{"formula": "CsAgMg2Te3", "sg": "Ama2, No. 40", "xc": "r2SCAN+rVV10", "formation energy per atom [eV atom⁻¹]": -0.9}
{"formula": "CdPoO3", "sg": "Pnma, No. 62", "xc": "r2SCAN+rVV10", "density [g/cm^3]": 8.71, "cohesive energy per atom [eV atom⁻¹]": 3.70}
{"formula": "PdF4", "sg": "I-4", "xc": "HSE06 hybrid DFT", "calculated minimum vertical gap between the valence and conduction bands [eV]": 3.00}
{"formula": "CsCaScTe3", "sg": "Cmcm, No. 63", "xc": "DFT (PBE)", "formation energy per atom [eV atom⁻¹]": -1.3}
{"formula": "Ag2SrSiTe4", "sg": "I222", "xc": "r2SCAN meta-GGA", "net spin moment [μ_B/atom]": 0.0}
{"formula": "V3BC", "sg": "C2/m", "xc": "r2SCAN meta-GGA", "bulk modulus B0 [GPa]": 259}
{"formula": "Hf5Sn2Se12", "sg": "C2/m, No. 12", "xc": "r2SCAN+rVV10", "formation energy per atom [eV atom⁻¹]": -1.3}
{"formula": "BaAgAuTe2", "sg": "Pnma, No. 62", "xc": "r2SCAN+rVV10", "shear elastic modulus [GPa]": 17}